Q: What does r2SCAN+rVV10 give for the Ag_In defect in ordered In0.75Al0.25As (P-43m, cubic) (alloy with an ordered atomic arrangement) (remark: this charge state isn't settled)?
A: The Bader charge on Ag for defect charge state q = 0 is 0.13 e.